Calculated properties

Task: estimate the HSE06 hybrid DFT result for Ta_Hf in ferroelectric orthorhombic HfO2 (charge -2, spin 1/2, about C1 symmetry, nucleus: Hf with 7 O at 2.04 to 2.24 Å, 3.38 Å from the atom with the most spin) (remark: hardly checked against measurements for such a metal; this charge is never the stable one; the electron may be partly the host's own; the isotropic part lacks core polarization).
Answer: ¹⁷⁷Hf A-tensor eigenvalue of smallest magnitude 25.6 MHz, ¹⁷⁷Hf HFC principal value Aii (second largest in magnitude) 27.3 MHz and largest-magnitude principal value of the ¹⁷⁷Hf hyperfine tensor 28.0 MHz